## magnesium aluminum oxide spinel (space group Fd-3m, no. 227)
DFT-LDA results
remark: the highest of several
LO phonon frequency at Γ: 848 1/cm

## thulium orthophosphate (space group I4_1/amd, no. 141)
DFT (PBEsol) results
remark: the highest of several in any direction
LO phonon frequency at Γ: 1169 1/cm

## xenotime terbium orthophosphate
DFT (PBE) results
remark: the highest of several in any direction
LO phonon frequency at Γ: 1133 1/cm

## rock-salt lanthanum monosulphide
r²SCAN+D4 results
remark: the same as its TO mode, since it is a metal in this method
LO phonon frequency at Γ: 262 1/cm

## Sc3CrO6 (space group R-3)
revPBE+D3 results
remark: the highest of several in any direction
LO phonon frequency at Γ: 716 1/cm

## orthorhombic potassium tetrathioantimonate
r²SCAN+rVV10 results
remark: the highest of several in any direction
LO phonon frequency at Γ: 388 1/cm

## barium manganese trioxide (space group P6_3mc, no. 186)
DFT-LDA results
remark: the highest of several in any direction
LO phonon frequency at Γ: 697 1/cm

## Ba2CuTeO6 (space group C2/m, no. 12)
DFT-LDA results
remark: the highest of several in any direction
LO phonon frequency at Γ: 681 1/cm

## spinel zinc chromite
r²SCAN+rVV10 results
remark: the highest of several; with HSE06's ε∞
LO phonon frequency at Γ: 723 1/cm

## chalcopyrite ZnSnP2 (space group I-42d)
revPBE+D3 results
remark: the highest of several in any direction
LO phonon frequency at Γ: 366 1/cm

## rock-salt cobalt monoxide
AM05 results
remark: the mean of the levels into which its lower symmetry splits it; the same as its TO mode, since it is a metal in this method
LO phonon frequency at Γ: 355 1/cm
lab value: zone-centre LO phonon 552 cm⁻¹ (rock-salt, 298 K, IR reflectance)

## KNb3O8 (space group Cmcm)
revPBE+D3 results
remark: the highest of several in any direction
LO phonon frequency at Γ: 980 1/cm

## Ca(OH)2 (space group P-3m1)
RPBE results
remark: the highest of several in any direction
LO phonon frequency at Γ: 3751 1/cm

## rutile manganese difluoride (space group P4_2/mnm, no. 136)
DFT (PBEsol) results
remark: the highest of several in any direction
LO phonon frequency at Γ: 469 1/cm

## neodymium zirconium oxide (space group Fd-3m, no. 227)
revPBE+D3 results
remark: the highest of several
LO phonon frequency at Γ: 654 1/cm

## ilmenite nickel titanium oxide (space group R-3, no. 148)
PBE+D3 results
remark: D3 may have made this false; the highest of several in any direction
LO phonon frequency at Γ: 690 1/cm

## spinel zinc manganese oxide
PBE+U results
remark: the highest of several in any direction
LO phonon frequency at Γ: 665 1/cm

## KTaO3 (space group Pm-3m)
r²SCAN+D4 results
remark: the highest of several
LO phonon frequency at Γ: 803 1/cm

## chalcopyrite cadmium silicon diphosphide
BLYP results
remark: the highest of several in any direction
LO phonon frequency at Γ: 452 1/cm

## KYbW2O8 (space group C2/c)
r²SCAN+D4 results
remark: the highest of several in any direction; with HSE06's ε∞
LO phonon frequency at Γ: 951 1/cm

## tetragonal BiOCl (space group P4/nmm)
r²SCAN+D4 results
remark: the highest of several in any direction
LO phonon frequency at Γ: 541 1/cm

## wulfenite (PbMoO4) (space group I41/a)
revPBE+D3 results
remark: D3 may have made this false; the highest of several in any direction
LO phonon frequency at Γ: 871 1/cm

## scheelite strontium tungsten oxide
B3LYP results
remark: the highest of several in any direction
LO phonon frequency at Γ: 900 1/cm

## BiCu3S3 (space group P212121)
DFT (PBEsol) results
remark: it relaxed far from the starting structure; the highest of several in any direction
LO phonon frequency at Γ: 351 1/cm